Computed values

With GGA-PBE, we obtain for Ga2In2P2SbAs (space group No. 25) ((1+1) SL) an average distance from Sb to its 4 nearest neighbors of 2.717 Å.
With PET-OMAD-S+D3(BJ) (machine-learned potential), we obtain for an atomically thin sheet of GaInSe2 (double layer, interlayer rotation 180°, Se at the Ga top site) an interlayer binding energy of the bilayer of 0.478 J/m^2.
With DFT-LDA, we obtain for CdHgZn2Te4 (space group P3m1) (1 + 1 superlattice) an elastic stiffness coefficient c33 of 94.30 GPa and an elastic stiffness coefficient c44 of 15.98 GPa.
With PBE+D3(BJ), we obtain for W2NbTaS4Se4 (space group No. 6) ((1+1) SL) a heat of formation of -0.87 eV/atom.
Calculations on Pd4LaSrGe4 (space group No. 123) ((1+1) SL) with r2SCAN meta-GGA yield a heat of formation of -0.81 eV/atom.
With GGA-PBEsol, we obtain for ZnCdSeS (space group No. 115) ((4+4) SL) an average volume per atom of 23.8 Å3/atom.
Calculations on In2ScYN4 (space group No. 8) with r2SCAN meta-GGA yield an average distance from In to its 6 nearest neighbors of 2.350 Å.
Calculations on MoWP2Sb2 (space group No. 8) with r2SCAN meta-GGA yield a density ρ of 8.890 g/cm3, an average nearest-neighbor distance ⟨d_NN⟩ of 2.486 Å, a lattice parameter along the a axis of 12.13 Å, a b lattice parameter of 3.240 Å, a unit cell dimension c of 5.566 Å and a ∠(a, c) of the conventional cell of 91.35 deg.
Calculations on MoVN2 (space group No. 164) with r2SCAN meta-GGA yield a DOS within ~0.4 eV of E_F of 0.462 states/eV per atom.
Calculations on InSc2 (space group No. 194) with LAK (remark: doubtful: it includes the strain energy of another functional's geometry) yield a heat of formation of -0.41 eV/atom.
Calculations on an atomically thin sheet of indium monotelluride (InTe) (2L, θ = 0°, Te-over-hollow registry) with HSE06 hybrid DFT yield an ionization energy of 5.41 eV.
With DFT-LDA, we obtain for Cu2NiIr (space group No. 156) a DOS within ~0.4 eV of E_F of 1.101 states/eV per atom and a largest local magnetic moment (spin contribution) of 0.000 μB.